Computed values

wurtzite GaN (P6₃mc, hexagonal), manganese-hydrogen pair (Mn_Ga–Hᵢ), charge 0, spin 5/2, about C3v symmetry, nucleus: Ga with 4 N at 1.93 to 2.00 Å, 2.73 Å from the atom with the most spin, mean of 3 alike by r2SCAN on HSE06 geometries (remark: the isotropic part lacks core polarization; in a test radical the isotropic part was over 25% off the all-electron value) → isotropic ⁶⁹Ga hyperfine coupling a 2.28 MHz, axial ⁶⁹Ga hyperfine coupling b (A∥ = a + 2b) 0.59 MHz
zinc blende AsGa (F4̄3m, cubic), tellurium-vacancy pair (Te_As–V_Ga), charge -1, spin 1/2, about Cs symmetry, nucleus: Ga with 4 As at 2.45 to 2.48 Å, 2.45 Å from the atom with the most spin, mean of 2 alike by PBEsol on HSE06 geometries (remark: sensitive to the k-mesh; the isotropic part lacks core polarization) → isotropic ⁶⁹Ga hyperfine coupling a -7.04 MHz, axial ⁶⁹Ga hyperfine coupling b (A∥ = a + 2b) 4.64 MHz
β-Ga₂O₃ (C2/m, monoclinic), beryllium-fluorine pair (Be_Ga–F_O), charge +1, spin 1/2, on the Ga site with 4 O at a mean 1.84 Å and the O site with 3 Ga at a mean 1.91 Å, about C1 symmetry, nucleus: Ga with 4 O at 1.81 to 1.93 Å, 1.93 Å from the atom with the most spin by r2SCAN on HSE06 geometries (remark: the isotropic part lacks core polarization; in a test radical the isotropic part was over 25% off the all-electron value) → isotropic ⁶⁹Ga hyperfine coupling a -69.1 MHz, axial ⁶⁹Ga hyperfine coupling b (A∥ = a + 2b) -1.43 MHz